CdAl4As4S (space group Cm)
functional: DD-RSH-CAM with spin-orbit coupling
theoretical DD-RSH-CAM minimum direct gap minus fundamental gap: 0.25 eV

calcite-type ScBO3 (space group R-3c)
functional: DD-RSH-CAM
theoretical DD-RSH-CAM minimum direct gap minus fundamental gap: 0.03 eV

ordered Ba₀.₂Sr₀.₈O (space group C2/m)
functional: DD-RSH-CAM with spin-orbit coupling
theoretical DD-RSH-CAM minimum direct gap minus fundamental gap: 0.05 eV

Ga₂Ca₂S₅ (space group P-3m1)
functional: DD-RSH-CAM with spin-orbit coupling
theoretical DD-RSH-CAM minimum direct gap minus fundamental gap: 0.00 eV

β-Sr2SiO4 (space group P21/c)
functional: DD-RSH-CAM with spin-orbit coupling
theoretical DD-RSH-CAM minimum direct gap minus fundamental gap: 0.04 eV

BeAg₂GeSe₄ (space group I-4)
functional: DD-RSH-CAM with spin-orbit coupling
theoretical DD-RSH-CAM minimum direct gap minus fundamental gap: 0.01 eV

TiZr₂O₆ (space group P2₁/c)
functional: DD-RSH-CAM with spin-orbit coupling
theoretical DD-RSH-CAM minimum direct gap minus fundamental gap: 0.06 eV

In₄Sb₂S₉ (space group P2₁/m)
functional: DD-RSH-CAM with spin-orbit coupling
theoretical DD-RSH-CAM minimum direct gap minus fundamental gap: 0.08 eV

defect stannite Ga₂ZnSe₄ (space group I-42m)
functional: DD-RSH-CAM with spin-orbit coupling
theoretical DD-RSH-CAM minimum direct gap minus fundamental gap: 0.00 eV

AgCd2GaS4 (space group I-42m)
functional: DD-RSH-CAM with spin-orbit coupling
theoretical DD-RSH-CAM minimum direct gap minus fundamental gap: 0.00 eV

K3Ag3As2 (space group R-3m)
functional: DD-RSH-CAM with spin-orbit coupling
theoretical DD-RSH-CAM minimum direct gap minus fundamental gap: 0.00 eV

GaAg₂BSe₄ (space group I-4)
functional: DD-RSH-CAM with spin-orbit coupling
theoretical DD-RSH-CAM minimum direct gap minus fundamental gap: 0.00 eV

Sc2Zr5O13 (space group R3)
functional: DD-RSH-CAM with spin-orbit coupling
theoretical DD-RSH-CAM minimum direct gap minus fundamental gap: 0.11 eV

BaTbAgS3 (space group C2/m)
functional: DD-RSH-CAM
remark: 4f levels left out
theoretical DD-RSH-CAM minimum direct gap minus fundamental gap: 0.06 eV

ScGeSe₃ (space group R-3)
functional: DD-RSH-CAM with spin-orbit coupling
theoretical DD-RSH-CAM minimum direct gap minus fundamental gap: 0.22 eV

cristobalite-like GeSe2 (space group I-42d)
functional: DD-RSH-CAM with spin-orbit coupling
theoretical DD-RSH-CAM minimum direct gap minus fundamental gap: 0.36 eV